Calculated properties

Task: estimate the LAK result for LaPd2O4 (I4_1/a).
Answer: electronic DOS in a window of about ±0.4 eV centered on the Fermi energy 0.543 states/eV per atom

Q: What does HSE06 give for Sc3In5 (Cmmm)?
A: The electronic DOS in a window of about ±0.4 eV centered on the Fermi energy is 0.458 states/eV per atom.

Task: estimate the r2SCAN+D3(BJ) result for bromine incorporated on the sulfur sublattice (Br_{S}) (next to 3 Nb) in NbPtS4 (P-3m1) (1 of 16 replaced).
Answer: electronic DOS in a window of about ±0.4 eV centered on the Fermi energy 0.303 states/eV per atom

Q: What does HSE06 give for P substituting for O in Cu6InO8 (I4/mmm) (1 in 16)?
A: The electronic DOS in a window of about ±0.4 eV centered on the Fermi energy is 0.269 states/eV per atom.

Q: What does MS-PBEl give for palladium incorporated on the platinum sublattice (Pd_{Pt}) in Ru2PtCuAl2 (P4/mmm) (1 of 4 replaced)?
A: The electronic DOS in a window of about ±0.4 eV centered on the Fermi energy is 0.803 states/eV per atom.

Q: What does GGA-PBEsol give for the neutral nitrogen interstitial (N_{i}) in TaNi7 (P-6m2) (cell size N_atoms = 24)?
A: The electronic DOS in a window of about ±0.4 eV centered on the Fermi energy is 1.142 states/eV per atom.

Task: estimate the r2SCAN+D3(BJ)-ATM result for ZrV15C8S8 (P3m1).
Answer: electronic DOS in a window of about ±0.4 eV centered on the Fermi energy 0.663 states/eV per atom

Task: estimate the SOGGA11 result for V substituting for Co in Co2B (I4/mcm) (1 in 16).
Answer: electronic DOS in a window of about ±0.4 eV centered on the Fermi energy 1.114 states/eV per atom, spin polarization near the Fermi level -31.43 %, cell spin magnetic moment 9.992 μ_B and largest single-site spin moment (m_max) 1.147 μ_B

Q: What does r²SCAN give for Ga substituting for Pt (site 1 of 2) in Pt4Cu3 (I4/mmm) (1 in 20)?
A: The electronic DOS in a window of about ±0.4 eV centered on the Fermi energy is 0.777 states/eV per atom.

Q: What does LDA give for As substituting for Ge (5-fold site) in Y2CoNi4Ge3 (P-4m2) (1 in 9)?
A: The electronic DOS in a window of about ±0.4 eV centered on the Fermi energy is 0.851 states/eV per atom, the spin polarization near the Fermi level is -19.94 % and the largest single-site spin moment (m_max) is 1.405 μ_B.

Task: estimate the N12 result for a neutral palladium-site vacancy (V_{Pd}) (site 3 of 3) in La2Pd4GeAs3 (P-4m2) (cell size N_atoms = 30).
Answer: electronic DOS in a window of about ±0.4 eV centered on the Fermi energy 0.514 states/eV per atom

Q: What does HSE12s give for LaNi6Si4 (P-6m2)?
A: The electronic DOS in a window of about ±0.4 eV centered on the Fermi energy is 0.436 states/eV per atom.